DFT results

crystal & space group & system & theory & remark & result \\
\hline
ordered RbMo0.5W0.5Cl6 & #166 & - & HSE & - & calculated E_gap 0.7 eV \\
Cr4 V5 Zn1 & #123 & (110)-oriented surface, film 6.2 angstroms in thickness & HSE & - & average DOS within approximately ±0.2 eV of the Fermi level 0.616 states/eV per atom \\
TaNbCo2 & P21/m & - & vdW-DF2 & - & average DOS within approximately ±0.2 eV of the Fermi level 0.655 states/eV per atom \\
Ag2 F4 Pd1 & #14 & - & OFR2 & doubtful: it includes the strain energy of another functional's geometry & formation energy from the elements -1.1 eV per atom \\
Ce1 Ni1 Zn1 & #189 & neutral V_Ni (6-fold site), 27-atom host supercell, chemical potentials taken from the elemental phases & r²SCAN & - & ΔEf 1.1 eV \\
Mg4IrPdGe2 & P-6m2 & Sn substituting for Ge (next to 3 Ir), 25% Sn & HSE03 & - & average DOS within approximately ±0.4 eV of the Fermi level 0.176 states/eV per atom \\
Cu1 Ge1 P3 Si1 & - & (010) surface slab, ~8 Å thick, indexed on the ordered crystal's axes, outermost P replaced by As & DFT-LDA & - & ionization potential 5.2 eV \\
NbRuNiAl & F-43m & (110) surface, 4.3 Å film & BLYP & doubtful: it includes the strain energy of another functional's geometry & surface formation energy 1.5 J/m² \\
Mg1 S3 Zn2 & #119 & (100)-oriented surface, film 7.7 angstroms in thickness & HSE06@PBE & - & ionization potential 7.0 eV \\
Co1 Ru3 Si4 Zr4 & #2 & - & GGA-PBEsol & doubtful: it relaxed to a cell whose proportions differ from the given one's by over 8% & calculated E_gap 0.0 eV \\
Co1 Pd1 Sb2 & #164 & - & HSE & - & average DOS within approximately ±0.2 eV of the Fermi level 0.417 states/eV per atom; mean magnitude of the group velocity on the Fermi surface 7.282 10⁵ m/s \\
Hf6 N1 Zr2 & #225 & Pb_Hf, 1/24 substitution & r²SCAN & - & average DOS within approximately ±0.4 eV of the Fermi level 0.997 states/eV per atom \\
Cu1 La1 O3 & #167 & Bi_Cu, 1/8 substitution & GGA-PBEsol & doubtful & substitutional energy -0.2 eV \\
Cu3 In1 O2 & #64 & (110)-oriented surface, film 11.4 angstroms in thickness & r²SCAN & - & calculated direct band gap 0.580 eV \\
Ag1 K1 P1 Rb1 & #11 & neutral V_K, cell size N_atoms = 32 & HSE & - & net spin magnetisation per cell 1 μB; largest on-site spin moment 0.095 μB \\
N4 Nb1 Ti1 Zr2 & #187 & (11-20)-oriented surface, film 7.6 angstroms in thickness & r²SCAN & - & surface formation energy 2.5 J/m² \\
ordered Mg0.25Cd0.25Hg0.5S & #121 & Tl_Cd, 1/8 substitution & HSE & - & calculated largest Eg near the Fermi energy 1.117 eV; largest on-site spin moment 0.144 μB \\
Bi2 Ca2 O7 & #74 & Zr_Bi (site 1 of 2), 1/8 substitution & GGA-PBEsol & - & substitutional energy -5.7 eV \\
ordered Mg0.25Cd0.75Se & #215 & P_Se, 1/16 substitution & DFT-LDA & doubtful: it includes the strain energy of another functional's geometry & substitutional energy 2.3 eV \\
O4 U1 Y1 & #141 & neutral Li_i, cell size N_atoms = 24 & GGA-PBEsol & - & net spin magnetisation per cell 5 μB; largest on-site spin moment 1.167 μB \\
ordered Sr2.5Ca1.5NiS6 & #155 & - & DFT-LDA & doubtful: it includes the strain energy of another functional's geometry & enthalpy of mixing ΔH_mix from the R-3c end members Ca4NiS6 and Sr4NiS6 21.61 meV atom⁻¹ \\
Sc2HfNiCu2Al3 & Amm2 & (010) surface, 6.0 Å film & mBEEF & - & electron work function 3.5 eV \\
Ag3 P1 Se4 & #31 & - & HSE & - & calculated largest Eg near the Fermi energy 1.324 eV; calculated highest occupied to lowest unoccupied eigenvalue gap 1.324 eV \\
Ni3ZnAl2 & P4/mmm & (110) surface, 8.1 Å film & HSE & doubtful: it includes the strain energy of another functional's geometry & surface formation energy 1.7 J/m² \\